RbLiCd$_{3}$O$_{4}$ (space group Cm), -0.5% [010] uniaxial strain by evGW0@r2SCAN → calculated bandgap energy 2.0 eV
K2AuBi (space group Cmcm) by DFT-r2SCAN → calculated bandgap energy 1.2 eV
Pb2AlTaO6 (space group Pmm2) by DFT (LDA) → calculated bandgap energy 1.4 eV
CdGaSn2 (space group P4/mmm), on the lattice of InGaSn2 by HISS → calculated bandgap energy 0.0 eV
BaCN2 (space group C2/m) by DD-RSH-CAM → calculated bandgap energy 5.4 eV
Ni$_{2}$AuIn$_{2}$ (space group P3m1) by DFT-PBEsol → calculated bandgap energy 0.0 eV
Sn2S3Te (space group P-3m1), +1% biaxial strain in the (0001) plane, other dimensions held by HSE06+D3(BJ) → calculated bandgap energy 1.1 eV
MgAg$_{2}$SiTe$_{4}$ (space group I$\bar{4}$2m), -2% biaxial strain parallel to (100) by DFT-PBEsol → calculated bandgap energy 0.5 eV